the reaction Ru(C2H5)F4* → RuF4* + C2H5* on Al-terminated RuAl(100); rev-vdW-DF2 (remark: this method puts whole depositions too far uphill); Δ<sub>r</sub>E for separately adsorbed species: -0.22 eV
(0001)-oriented α-Al<sub>2</sub>O<sub>3</sub> with a hydroxylated surface, 15.3 bridge-bonded OH per nm², reaction O-H* + CoCp2 → O-Co(C5H5)* + CpH (first ligand exchange), in-plane supercell area 1.37 nm²; HSE06-D3(BJ)//r²SCAN+rVV10 (remark: not checked against measurements; its electronic state is in doubt); reaction energy ΔE, separated reactants → separated products: 0.13 eV; E(separated products, best site found) − E(separated reactants): -0.25 eV
orthorhombic Pca2₁ ZrO<sub>2</sub> with Ce on 12.5% of cation sites, the dopants ordered in consecutive neighbouring cation planes perpendicular to the polar phase's a axis, Zr<sub>28</sub>Ce<sub>4</sub>O<sub>64</sub> cell, zero applied stress, homogeneous P reversal with polar → spacer and spacer → polar layer transformation; DFT-PBEsol (remark: the same calculation in r2SCAN+rVV10 missed its lab check; real films switch at far lower fields); intrinsic E<sub>c</sub> from the steepest slope of the path (forward): 6.8 MV/cm; homogeneous-switching coercive field from the path's steepest slope, backward: 7.0 MV/cm
wurtzite GaN (space group P63mc), Cr on Ga's site, net spin 2 μB at charge +1 and 3 μB at charge 0; DD-r²SCAN + one-dimensional multiphonon theory with HSE06 coupling (remark: such values missed their lab check badly, and real capture can be far faster); σ<sub>p</sub> (direct multiphonon, 300 K, q = 0): 1.2e-20 cm²
isolated neutral Rb–La diatomic system, lowest-lying state found, measured from the free-atom dissociation limit; scalar-relativistic CCSD(T) (remark: not checked against measurements); interatomic potential energy U(r) at r = 1 Å: 269.4 eV; interatomic potential energy U(r) at r = 1.1 Å: 187.4 eV; interatomic potential energy U(r) at r = 1.2 Å: 131.5 eV; interatomic potential energy U(r) at r = 1.3 Å: 93.21 eV; interatomic potential energy U(r) at r = 1.4 Å: 66.33 eV; interatomic potential energy U(r) at r = 1.5 Å: 47.26 eV
gas-phase dissociative ionization e⁻ + RuMeF2 → RuMeF⁺ + F + 2 e⁻; ωB97M-V//ωB97X-D3(BJ) (remark: not checked against measurements); thermochemical threshold E<sub>th</sub>(0 K): 13.09 eV
O substituting for N in a stack of amorphous HfO<sub>2</sub> sandwiched between TiN(001) electrodes, with 5.2 nm⁻² of excess O, within the electrode, d = 4.3 Å from interface 1, site with 6 Ti bonds, 8.6×10¹³ cm^-2; LAK (remark: one site in one model); oxygen Bader charge: -1.48 e
polar orthorhombic (Pca21) Hf0.5Zr0.5O2 with Ti on 3.12% of the cation sites, stress-free, one quasi-random Zr16Hf15TiO64 cell, single domain, axis 1 the long one and 3 along the polarization as counted from fluorite; DFT (LDA) (remark: not checked against measurements); stiffness matrix element C44: 90 GPa; stiffness matrix element C55: 96 GPa; stiffness matrix element C66: 136 GPa
isolated neutral Ar–Xe diatomic system, lowest electronic state found, head-on collision, vs. center-of-mass energy; scalar-relativistic PBE0 (remark: the same calculation in r2SCAN missed its lab check on noble gases' repulsion below 80 eV); minimum approach distance at an energy of 1 eV: 2.705 Å; minimum approach distance at an energy of 3 eV: 2.359 Å; minimum approach distance at an energy of 10 eV: 1.953 Å; minimum approach distance at an energy of 30 eV: 1.562 Å; minimum approach distance at an energy of 100 eV: 1.185 Å; minimum approach distance at an energy of 300 eV: 0.872 Å
silicon-rich amorphous SiN:H containing 13 at.% hydrogen (modeled as Si<sub>52</sub>N<sub>56</sub>H<sub>16</sub>), reaction Si-N + HF → Si-F + H-N of one molecule with one Si-N bond, one bond chosen as representative, 1.75 Å long, coordination 4 N at the attacked Si and 3 Si at the leaving N, angles to the bond at that N 118° and 127°; PBE0-D3(BJ) on r²SCAN+rVV10 geometries (remark: the glass is a bond-switching model; the attacked bond doesn't fully break); computed E<sub>g</sub> (supercell, Γ, product state): 4.05 eV
H_ad–Mn_W complex, free-standing 2H-phase WS<sub>2</sub> single layer; DFT-HSE06 (remark: such sites, shapes and spins missed their lab check); nearest-neighbor Mn–S distance in charge state +1: 2.29 Å; Bader (QTAIM) charge of the Mn atom, q = +1: 1.10 e; nearest-neighbor H–S distance in charge state +1: 1.35 Å; Δz of H above the outermost atomic plane (q = +1): 1.13 Å; Bader (QTAIM) charge of the H atom, q = +1: 0.05 e; nearest-neighbor Mn–S distance in charge state 0: 2.28 Å
O-site vacancy in 2:1 In:Zn amorphous oxide (cation atomic ratio), avg. of 8 O sites, NN = 3 In; DFT-HSE06 (remark: a learned potential made the glass; not checked against measurements); E<sub>m</sub>,min for one vacancy hop, q = +2: 0.63 eV
perovskite BaTiO3, (001) film at +2% biaxial strain, space group Amm2, pseudocubic axes a ≤ b, single domain at 0 K and fixed strain; DFT (LDA) (remark: the same calculation in r2SCAN+rVV10 missed its lab check; the cell is polar, so this may be a frozen ferroelectric's response); ⟨ε<sub>s</sub>⟩: 59.2; zero-frequency dielectric constant for E ⊥ film plane: 108; static dielectric constant along a: 35.0; total (electronic + ionic) dielectric constant along b: 35.0; static dielectric constant along c: 108
HF<sub>2</sub>⁻ attack on the germanium model cluster Ge(GeH<sub>3</sub>)F<sub>2</sub>-H in water with cleavage of the Ge–H bond, 3 additional explicit water molecules, 1 M etchant, associative mechanism; ωB97M-V/C-PCM//B3LYP-D4 (remark: this method missed its lab check; ωB97M-V's barriers for Ge and SiGe are far above those from measured etch rates); overall free-energy barrier ΔG‡ (25 °C, largest climb from the reactants or any earlier minimum): 100.3 kJ mol⁻¹; per-bond log10 TST rate (rate in s⁻¹) for 1 M etchant at T = 25 °C: -4.8
a-SiCN:H (21 at.% H, Si<sub>46</sub>N<sub>32</sub>C<sub>26</sub>H<sub>28</sub>), reaction Si-C + NH3 → Si-NH2 + H-C of one molecule with one Si-C bond, at one 1.92 Å bond picked for a low transition state, with the attacked Si bonded to 1 H, 1 N and 2 C, and the leaving C to 1 H and 3 Si at angles of 97°, 112° and 133° to the bond; r²SCAN on r²SCAN+rVV10 geometries (remark: barely checked against measurements; the glass is a bond-switching model; this glass's gap and easiest reactions may be those of defects; probably about 0.2 eV too low, to judge by coupled cluster on molecules); energy of the activated complex relative to the free gas and the bare glass: 0.87 eV; ΔE‡ relative to the molecule's lowest minimum beside the bond: 1.06 eV
gas-phase reaction Cd(OMe)2 → Cd(OMe) + OMe; ωB97M(2)//PBE0-D3(BJ) (remark: not checked against measurements); bond dissociation energy at 298 K (as an enthalpy): 274.4 kJ mol⁻¹
wurtzite Al<sub>0.75</sub>Sc<sub>0.25</sub>N co-doped with Ca on 2.08% of cation sites and O on 2.08% of anion sites, zero stress, one Al<sub>35</sub>Sc<sub>12</sub>CaN<sub>47</sub>O special quasirandom structure (SQS), single-domain; DFT-HSE06 (remark: the same calculation in r2SCAN+rVV10 missed its lab check); piezoelectric tensor component d<sub>33</sub>: 16.2 pm/V; piezoelectric tensor component d<sub>31</sub>: -6.0 pm/V; piezoelectric tensor component d<sub>15</sub>: -2.8 pm/V; piezoelectric strain coefficient d33,f of a laterally clamped film, along c: 9.68 pm/V
AlN(0001) surface with 3/4 of the topmost Al atoms terminated by NH<sub>2</sub> and the remaining 1/4 by NH<sub>3</sub>, F atom (in C5HF6O2, which has no bond to the surface; bonded to C; one of 6 alike) of reacted hexafluoroacetylacetone (enol) (split into C5HF6O2 (with no bond to the surface) and H (on N)), coverage = 1.00/nm2; r²SCAN ΔSCF on r²SCAN+rVV10 geometries (remark: not checked against measurements; the slab has an unscreened polarization field; other products may be lower); ΔE<sub>B</sub>(F 1s) vs. Hhfac(g) (F bound to C, 1.34 Å from its heavy neighbor): -2.66 eV; initial-state part of the F 1s shift (relative to F bonded to C in gaseous Hhfac, 1.34 Å from its heavy neighbour): -1.79 eV; final-state (screening) part of the F 1s shift (relative to F bonded to C in gaseous Hhfac, 1.34 Å from its heavy neighbour): -0.87 eV
the gas-phase dissociative ionization e⁻ + FeCl2(CO) → FeCl(CO)⁺ + Cl + 2 e⁻; r²SCAN-D4//ωB97X-D3(BJ) (remark: not checked against measurements); thermochemical threshold E<sub>th</sub>(0 K): 11.94 eV
m-Hf<sub>0.5</sub>Zr<sub>0.5</sub>O<sub>2</sub> (010) slab in vacuum (P21/c, 6 cation layers), Hf and Zr on alternating planes, each surface covered with 2 H<sub>2</sub>O per 27 Å² cell; r²SCAN+rVV10 (remark: this method missed its lab check); surface formation energy (mean of both faces, relative to the crystal and free H2O at 0 K): -0.16 J/m²; ΔE per adsorbed H<sub>2</sub>O with respect to the clean film (negative when adsorption is favored): -1.534 eV
amorphous Ta<sub>2</sub>O<sub>5</sub> with 4.7 OH per 100 Å² of surface, reaction O-[C5H13O2Si]* + Hf(NMe2)4 → O-Hf(NMe2)3* + [C5H13O2Si]NMe2 (Hf(NMe2)4 = tetrakis(dimethylamido)hafnium) at a full inhibitor layer of trimethoxy(propyl)silane (bound by Si(nPr)(OMe)3 + H* → SiC5H13O2* + CH4O; 1.6 per nm²), less one molecule per cell,, 1.27 nm² supercell, gas pressure 10 Pa; transition-state theory on rev-vdW-DF2//r²SCAN+rVV10 (remark: not checked against measurements; from a constrained structure, not a true saddle; one patch of a glass that a learned potential made; other bonds change too; the slab has a lower form; with estimated vibrations); log₁₀ of the net reaction rate per surface site (s⁻¹) at 150 °C, side reactions ignored: -19.0; log₁₀ of the net reaction rate per surface site (s⁻¹) at 250 °C, side reactions ignored: -16.6; log₁₀ of the net reaction rate per surface site (s⁻¹) at 350 °C, side reactions ignored: -15.1
W single atom on suspended monolayer h-BN with a single V_N defect; HSE06+rVV10 on r²SCAN+rVV10 geometries (remark: not checked against measurements; assumes that the spin changes freely; leaving the opening costs more); top-to-bottom penetration barrier (E<sub>b</sub>) from the as-landed adsorbed state: 2.75 eV; E<sub>a</sub> for penetration of the sheet from below, from the landing site: 2.75 eV
gas-phase ligand exchange between TaF<sub>5</sub> and SiH<sub>2</sub>Cl<sub>2</sub> to form TaClF<sub>4</sub> and SiH<sub>2</sub>ClF; transition-state theory with Eckart tunneling on CCSD(T)//ωB97X-D3(BJ) (remark: not checked against measurements; its basis overbinds saddles with such heavy atoms, so the barrier is probably too low); log₁₀ of the second-order rate constant (cm³ molecule⁻¹ s⁻¹) in the infinite-pressure limit at 100 °C: -19.7; log₁₀ of the second-order rate constant (cm³ molecule⁻¹ s⁻¹) in the infinite-pressure limit at 200 °C: -18.6; log₁₀ of the second-order rate constant (cm³ molecule⁻¹ s⁻¹) in the infinite-pressure limit at 300 °C: -17.9; log₁₀ of the second-order rate constant (cm³ molecule⁻¹ s⁻¹) in the infinite-pressure limit at 400 °C: -17.4
gas-phase dissociation ZnEtBr⁺ → ZnBr⁺ + C2H5; ωB97M-V//ωB97X-D3(BJ) (remark: not checked against measurements); ΔE of dissociation at 0 K: 2.16 eV
isolated neutral Ti–Zn diatomic system, CM-frame energies, classical scattering off the repulsive wall of the lowest electronic state found; scalar-relativistic LDA (remark: not checked against measurements); transport cross section at 100 eV: 3.39 Å²; transport cross section at 300 eV: 2.02 Å²; transport cross section at 1000 eV: 1.05 Å²; transport cross section at 3000 eV: 0.542 Å²
gaseous GaCl, name: gallium monochloride; ωB97M-V//ωB97X-D3(BJ) (remark: not checked against measurements); AIE: 9.92 eV; adiabatic electron affinity (EA_a): 0.16 eV; anion VDE: 0.26 eV
otherwise hydrogen-terminated Ge(110) surface, band of the antisymmetric Si-H stretch of SiH3 bonded to Ge (2 modes per cell) at the reacting site after the step SiH4(g) → SiH3* + H* (at two bonded surface atoms (bare Ge and bare Ge)), 1.4 nm² per periodic cell; r²SCAN+rVV10 (remark: not checked against measurements; this method's intensities are noisy on Si and Ge, and weak ones by twofold or more; the product may have lower forms); out-of-plane IR intensity per cell: 0.1 km/mol
adsorbate-free CoSi<sub>2</sub>(111) cut to expose an intact Si-Co-Si sandwich layer, surface Co atom (bonded to 6 Si, and to N of the adsorbate; 0.5 Å below the adsorbate-free surface's top heavy atom; one of 2 alike) beside reacted NF3 (split into N (on Co and Si) and 3 × F (on Si)), coverage = 0.91/nm2; PBEsol ΔSCF on r²SCAN+rVV10 geometries (remark: its lab check passed, but had no case like this; its calibration, in a metal, may not carry over; other products may be lower); Co 2p3/2 core-level binding energy (CLBE, Fermi-level reference, aligned to one measured peak): 778.24 eV
ruthenium metal (Ru) (space group P6<sub>3</sub>/mmc, #194), Nb substituting for Ru at the (10-12) coherent twin boundary; DFT-r2SCAN (remark: not checked against measurements); ΔE<sub>seg</sub> (smaller-volume site in the fault plane, negative = segregation favored): 0.095 eV; minimum segregation energy among sites near the fault, negative if attractive: -0.611 eV
SiO2 on Si(001) (model 3), Si atom (bonded to 3 O at 1.63 to 1.66 Å and 1 Si at 2.39 Å; 1.8 Å from the defect's centre; 0.1 Å into the amorphous SiO2 from the interface) at a Si vacancy (charge +1; spin moment 1 μB; 0.6 Å into the Si from the interface) in a stack; HSE06 ΔSCF (remark: atoms' shifts narrowly missed their lab check; one small model of the interface; the mean of any spin-split line; includes a wider rearrangement of the stack; atoms move off their sites; not converged with the cell's size; the frozen core made Si's shifts 12% too large in test molecules; includes this model's interface dipole); Si 2p binding energy minus its mean over interior atoms of the silicon without the defect: 3.35 eV
Hf(NMe2)4 adsorbed on aminated monoclinic HfO2(001), with 3.8 bridging NH2 and 3.8 bridging OH per nm², coverage 0.95 per nm², reacted: HfC8H25N4 (with H from the surface, on N and O); RPBE-D3//r²SCAN+rVV10 (remark: not checked against measurements; the surface is metastable, as it has a lower form; other products may be lower); energy of reactive adsorption from the gas phase, negative for exothermic adsorption: -1.86 eV
C-doped monoclinic HfO<sub>2</sub> (P21/c) with 3.12% of cation sites substituted, cell and ions relaxed to zero stress, single Hf<sub>31</sub>CO<sub>64</sub> SQS cell; DFT-r2SCAN; orientationally averaged static dielectric constant, clamped cell: 17.0; lowest principal low-frequency permittivity at constant strain, electronic plus ionic: 14.6; intermediate principal value of the clamped static dielectric tensor: 17.7; largest principal low-frequency dielectric constant, clamped (fixed strain): 18.7